Calculated properties

formula  space group  system  theory  remark  result
GaN  -  complex formed by a substitutional Li impurity at the Ga site and a substitutional As impurity at the N site, charge +1, spin 1/2, about C1 symmetry, nucleus: Ga with 4 N at 1.91 to 2.26 Å and 1 Li at 2.51 Å, 4.02 Å from the atom with the most spin  DD-PBE0 on HSE06 geometries  a lower, rearranged state exists  ⁶⁹Ga quadrupolar coupling constant CQ 54.9 MHz; atomic spin population (Voronoi partitioning) 0.005 electrons
monoclinic Ga₂O₃  -  complex formed by a H interstitial defect and a substitutional Be impurity at the Ga site, charge +1, spin 1/2, on the Ga site with 4 O at a mean 1.84 Å, about C1 symmetry, nucleus: Ga with 4 O at 1.81 to 1.93 Å, 1.93 Å from the atom with the most spin  HSE06 hybrid DFT  -  ⁶⁹Ga quadrupolar coupling constant CQ 30.7 MHz; EFG asymmetry parameter η 0.84; atomic spin population (Voronoi partitioning) -0.007 electrons; spin-up minus spin-down s occupation in the atom's PAW sphere -0.004 electrons; integrated p spin density inside the atomic PAW sphere -0.009 electrons; d-orbital spin population in the atom's PAW sphere 0.003 electrons
InGaZnO4  P2/m  Re on Ga's site, Ga and Zn ordered in rows, charge +1, spin 3/2, about C1 symmetry, nucleus: Ga with 5 O at 1.85 to 2.21 Å, 3.5 Å from the atom with the most spin  PBEsol on HSE06 geometries  -  ⁶⁹Ga quadrupolar coupling constant CQ 11.8 MHz; atomic spin population (Voronoi partitioning) 0.025 electrons
sapphire (Al₂O₃)  -  complex formed by the Al vacancy and a substitutional Ga impurity at the Al site, charge -2, spin 1/2, about C1 symmetry, nucleus: Ga with 6 O at 1.81 to 2.19 Å, part of the defect, 4.13 Å from the atom with the most spin  HSE06 hybrid DFT  -  ⁶⁹Ga quadrupolar coupling constant CQ -18.1 MHz; EFG asymmetry parameter η 0.64; atomic spin population (Voronoi partitioning) 0.000 electrons
α-quartz SiO₂  P3₂21  complex formed by a substitutional S impurity at the O site and a substitutional Ga impurity at the Si site, charge 0, spin 1/2, about C1 symmetry, nucleus: Ga with 3 O at 1.76 to 1.79 Å and 1 S at 2.34 Å, part of the defect, 2.34 Å from the atom with the most spin  PBEsol on HSE06 geometries  -  ⁶⁹Ga quadrupolar coupling constant CQ 51.1 MHz; atomic spin population (Voronoi partitioning) -0.005 electrons
wurtzite AlN  P63mc  Ga on Al's site next to a vacancy of Al, charge -2, spin 1/2, about Cs symmetry, nucleus: Ga with 4 N at 1.91 to 1.95 Å, part of the defect, 1.92 Å from the atom with the most spin  DD-PBE0 on HSE06 geometries  -  ⁶⁹Ga quadrupolar coupling constant CQ -15.8 MHz; atomic spin population (Voronoi partitioning) -0.003 electrons
monoclinic ZrO2  P21/c  Cl on O's site next to Ga on Zr's site, charge +1, spin 1/2, on the O site with 3 Zr at a mean 2.09 Å, about C1 symmetry, nucleus: Ga with 4 O at 1.89 to 2.07 Å and 1 Cl at 2.34 Å, part of the defect, 2.57 Å from the atom with the most spin  HSE06 hybrid DFT  this charge is never the stable one  ⁶⁹Ga quadrupolar coupling constant CQ -15.5 MHz; EFG asymmetry parameter η 0.30; atomic spin population (Voronoi partitioning) 0.000 electrons; spin-up minus spin-down s occupation in the atom's PAW sphere -0.002 electrons; integrated p spin density inside the atomic PAW sphere -0.003 electrons; d-orbital spin population in the atom's PAW sphere 0.002 electrons